Calculated properties

Within HSE06, HfAuZn2 (Fm-3m) is found to have a volume of 17 Å³ per atom.

Within optPBE-vdW, A15 V3Ga (Pm-3n) (+3% biaxial strain in the (001) plane) is found to have a volume of 14 Å³ per atom.

LaCo3Pd2 (Cmmm) was studied in PBEsol, where its volume equals 16 Å³ per atom.

InGaAlN3 (Cm) (-0.8% biaxial strain in the (010) plane) was studied in r2SCAN, where its volume equals 12 Å³ per atom.

Within r2SCAN+D3(BJ), BiSb3Se6 (Pm) is found to have a volume of 28 Å³ per atom.

Within HSE06+D3(BJ), ZrTe2S6 (C2/m) (-1% biaxial strain in the (001) plane) is found to have a volume of 23 Å³ per atom.

Within HSE06, ScTaAl4 (F-43m) is found to have a volume of 17 Å³ per atom.

Within MS1, HfAu4 (I4/m) (+1% uniaxial strain along [001]) is found to have a volume of 17 Å³ per atom.

HfZr2Cu (P4/mmm) was studied in r2SCAN+D3(BJ), where its volume equals 20 Å³ per atom.

Within PET-MAD-S 1.6 (machine-learned potential), Sr2MgCrO6 (I4/m) (remark: doubtful) is found to have a volume of 11 Å³ per atom.

AlGa3SiO8 (Cm) was studied in MACE-MPA-0 (machine-learned potential), where its volume equals 11 Å³ per atom.

Within HSE06, SrSnP (P21/m) is found to have a volume of 28 Å³ per atom.

Within SG4, IrAl3 (P-3m1) is found to have a volume of 15 Å³ per atom.

Within PBEsol, Zn2Ni3As (R-3m) is found to have a volume of 12 Å³ per atom.

Within PET-OMAD-S (machine-learned potential), Zr2InSn (P4/mmm) is found to have a volume of 21 Å³ per atom.

Ta2TiC3 (Immm) was studied in MACE-MPA-0 (machine-learned potential), where its volume equals 11 Å³ per atom.